compound	space group	case	method	average electron effective mass [m0]
tetragonal SrAl2TiO6	P4/mmm	on the lattice of SrAl2HfO6	DFT (PBE)	0.96